{"compound": "MnFe3SiN5", "space_group": "#9", "method": "r2SCAN meta-GGA", "calculated E_gap [eV]": 0.07}